CeRuB2 [Pnma], (100) surface, ending in Ru over 2 B by DFT (r2SCAN) => work function 3.76 eV
wurtz-kesterite Li2ZnSnSe4, Cr_Sn by DD-RSH-CAM => transition level above valence band (0/-1) 1.02 eV, transition level below conduction band (0/-1) 2.23 eV, transition level above valence band (-1/-2) 2.33 eV, transition level below conduction band (-1/-2) 0.93 eV
Sm3Si2O6Cl5 [C2/m], neutral Va_Si, Si-rich by DFT (r2SCAN) => change of net moment without 4f moments 0.0 μB
Ir2AuZn3 [Cmmm], (110) surface, ending in half a plane of Au over Zn by DFT (r2SCAN) => tensile surface stress averaged over directions 2.7 N/m
Zn3TeSe2 [Cc], H_i by hybrid DFT (HSE06) => transition level above valence band (+1/-1) 1.38 eV, transition level below conduction band (+1/-1) 0.89 eV
BaAgScTe2Se [Cmcm], Va_Se by r2SCAN+rVV10 with HSE06 band edges (remark: further charges may be stable; By its imaginary polar vibration the perfect crystal would distort at 0 K, and these numbers are for the undistorted form) => zero phonon line (electron capture at charge +1) 0.98 eV, relaxation energy (electron capture at charge +1) 0.37 eV, mean phonon energy (electron capture at charge +1) 17 meV, lower bound on the Huang Rhys factor (electron capture at charge +1) 21.5, classical barrier to nonradiative capture (electron capture at charge +1) 0.25 eV, emission peak if radiative (electron capture at charge +1) 0.61 eV
chalcopyrite ZnGeSb2(001) slab [I-42d], outermost layer a half-occupied layer of Sb, subsurface ZnGe by r2SCAN+rVV10 => tensile surface stress averaged over directions 0.8 N/m
Ta4AlC3 (tantalum aluminum carbide) [P6_3/mmc], gallium dissolved at low concentration by DFT (r2SCAN) (remark: it replaces Al) => heat of solution at saturation 0.02 eV, change of volume -0.8 Å³ per solute atom
Cu2Ga2TeS3 [C2], (20-1) surface, ending in Cu over S, from the bulk band edges by DFT (r2SCAN) => ionization energy 5.13 eV
TiTaMoGa [P4mm], (101) surface, ending in Mo over Ta by DFT (r2SCAN) => work function 3.98 eV
Bi7Nb3O18 (bismuth niobium oxide) [P1], Va_Nb, site 1a at 0.43 0.96 0.41 by r2SCAN with HSE06 band edges (remark: further charges may be stable) => unpaired electrons (charge -1) 2, unpaired electrons (charge -5) 0.00
BaAg2GaSn [Imm2], (112) surface, ending in Ag over Ag and BaSn by DFT (r2SCAN) => work function 3.34 eV
Ca3Ir4Ge4 (calcium iridium germanide) [I-43m], (211) slab, outermost layer Ca (out of CaIrGe), subsurface Ge and, on the other side, outermost layer IrGe (out of CaIrGe), subsurface 2 Ir by DFT (r2SCAN) => mean surface energy 1.36 J/m², mean tensile surface stress averaged over directions 1.1 N/m
BaFe4O7 [P63/m], (10-11) surface, ending in O over O and Fe by r2SCAN+U => empty surface states below conduction bottom 0.54 eV, tensile surface stress averaged over directions 0.5 N/m
TiTaC2 (titanium tantalum carbide) [R-3m], (10-14) slab, outermost layer TiTaC2, subsurface TiTaC2 by DFT (r2SCAN) => outer atoms move out from slab middle (C) 0.04 Å, outer atoms move out from slab middle (Ti) -0.10 Å, outer atoms move out from slab middle (Ta) -0.11 Å
B4 zinc(II) oxide, nearest-neighbor Sn_Zn–Sn_Zn pair by hybrid DFT (HSE06) => metastable transition level above valence band (+3/+2) 1.49 eV, metastable transition level below conduction band (+3/+2) 1.04 eV